rhombohedral Ru-Pt-Ag-Ir compound RuPt2AgIr4 (R-3m, #166) (on the lattice of RuPt2AgCu4) was studied in GAM, where its electronic density of states near the Fermi level (within about 0.2 eV) equals 1.005 states/eV per atom, its spin polarization around the Fermi energy equals 16.94 % and its maximum local spin moment equals 1.411 Bohr magnetons.
Measurements on PdSi (Pnma) find a formation enthalpy of -54 kJ/mol. Within SCAN+rVV10, cubic palladium silicide PdSi (F-43m, #216) is found to have a ΔEf of 0.0 eV atom⁻¹.
Within HSE06, orthorhombic hafnium tin oxide Hf3SnO8 (Cmmm, #65) is found to have a calculated energy band gap of 3.7 eV.
Within WC, a sheet of Sn2PtS6 is found to have a calculated energy band gap of 1.5 eV.
Within r²SCAN+SOC, monoclinic Nb-Mo-W compound Nb2Mo5W5 (P2/c, #13) (-0.5% biaxial strain in the (001) plane) is found to have an electronic density of states near the Fermi level (within about 0.4 eV) of 0.448 states/eV per atom.
orthorhombic Sc-Ni-Zn compound Sc2Ni2Zn (Immm, #71) (-1.5% biaxial strain in the (010) plane) was studied in EV93, where its electronic density of states near the Fermi level (within about 0.2 eV) equals 0.648 states/eV per atom.
Within r2SCAN, cubic yttrium arsenide YAs (Pm-3m, #221) (on the lattice of YSb) (remark: doubtful) is found to have a Fermi velocity averaged over the Fermi surface of 4.190 10⁵ m/s.
Within PET-OMat-S (machine-learned potential), monoclinic scandium tantalum cobalt silicide ScTaCoSi2 (C2/m, #12) (remark: without LO-TO splitting) is found to have a highest phonon wavenumber at q = 0 (without LO–TO splitting) of 460 cm-1.
Within PBEsol, Pt12CuNi2 (I4/m) is found to have an electronic density of states near the Fermi level (within about 0.4 eV) of 1.429 states/eV per atom, a spin polarization around the Fermi energy of -8.96 % and a maximum local spin moment of 0.399 Bohr magnetons.
rhombohedral Cu (R-3m, #166) was studied in PBEsol, where its electronic density of states near the Fermi level (within about 0.2 eV) equals 0.305 states/eV per atom and its Fermi velocity averaged over the Fermi surface equals 10.14 10⁵ m/s.
Within r²SCAN+rVV10+SOC, orthorhombic Ti-Nb-Al compound Ti6NbAl5 (Cmmm, #65) is found to have a volume per atom of 16 Å3/atom.
tetragonal Pt-Pd-Au compound PtPd2Au (P4/mmm, #123) was studied in PBEsol, where its lowest Γ-point phonon frequency excluding acoustic modes (imaginary reported as negative) equals 76.57 cm-1.
As measured, unstrained Cr3Rh (A15, Pm-3n) has a band gap of 0 eV (a metal, no gap). A15 Cr3Rh (+1% biaxial strain in the (001) plane, other dimensions held) was studied in HISS, where its calculated energy band gap equals 0.0 eV.
Within r2SCAN, trigonal VMo2Si3C6 (P3m1, #156) (+1% uniaxial strain along [1-100]) is found to have a calculated energy band gap of 0.0 eV.
orthorhombic Ba-Zn-Cd compound Ba5ZnCd5 (Amm2, #38) (+1% biaxial strain in the (001) plane) was studied in r²SCAN+SOC, where its electronic density of states near the Fermi level (within about 0.4 eV) equals 0.866 states/eV per atom.
Within HSE06, U2RhIn8 (P4/mmm) (remark: not the ground state; doubtful: it includes the strain energy of another functional's geometry) is found to have a ΔEf of -0.5 eV atom⁻¹.
Within PET-MAD-S 1.6 (machine-learned potential), tetragonal Ba-In-Al compound Ba2In5Al3 (P-4m2, #115) (at 1.5 GPa) is found to have a volume per atom of 27 Å3/atom.
Within PBEsol+SOC, cubic Ca-Pt-Ag compound CaPt4Ag (F-43m, #216) (remark: doubtful) is found to have an electronic density of states near the Fermi level (within about 0.2 eV) of 0.490 states/eV per atom.
monoclinic Pb3Zn3SeTe5 (Cm, #8) (on the lattice of Pb3Cd3SeTe5) was studied in HSE06, where its calculated energy band gap equals 0.5 eV.
Within MACE-MPA-0 (machine-learned potential), Cs3NbO8 (I-42m) is found to have a bulk modulus B0 of 31 GPa.
monoclinic potassium sodium bromide K2Na3Br5 (C2/m, #12) was studied in r2SCAN, where its electron effective mass equals 0.37 m₀.
tetragonal silver copper indium sulfide Ag2CuInS4 (I-42m, #121) (-0.8% biaxial strain in the (001) plane) was studied in PBEsol, where its strain energy per atom equals 0.374 meV/atom and its mean in-plane stress σ∥ (positive = tensile) equals -0.368 GPa.
Within PET-OMAD-S (machine-learned potential), tetragonal cesium lithium zinc telluride CsLiZnTe2 (I-4m2, #119) is found to have a bulk modulus B0 of 21 GPa.
monoclinic Ag2CdSnSSe3 (Cm, #8) was studied in PET-OMAD-S (machine-learned potential), where its volume per atom equals 26 Å3/atom.